DFT results

crystal	space group	case	method	remark	result
gaseous TiMe2	-	name: dimethyltitanium	ωB97M-V//ωB97X-D3(BJ)	spin-contaminated	anion energy change on optimisation from the neutral molecule's geometry -0.02 eV
Al(CH3)3Cl* on Mo(111)	-	-	r2SCAN+rVV10//rev-vdW-DF2	the same calculation in rev-vdW-DF2 missed its lab check; some starts fell apart, so it may be short-lived	reaction energy to form it from solid aluminum and gaseous CH4, HCl and H2 -1.91 eV
clean tungsten (110) surface	-	reaction Hf(NMe2)4 → C8H23HfN4* + H* (by C-H scission; Hf(NMe2)4 = tetrakis(dimethylamido)hafnium) at a full inhibitor layer of 1,2-ethanedithiol (bound by ethanedithiol → C2H4* + 2 S* + H2; 2.0 per nm²), less one molecule per cell,, supercell area of 1.48 nm²	r2SCAN+rVV10	not checked against measurements	apparent activation energy relative to the separated reactants -1.20 eV; barrier height measured from the adsorbed state 0.23 eV; ΔETS, inhibited minus uninhibited surface, each at its best site 2.42 eV; energy of the adsorbed products relative to the separated reactants -1.64 eV
BP	No. 216	shifted antiphase boundary (APB) on the (110) plane	r2SCAN	not checked against measurements	planar fault energy 1844 mJ/m²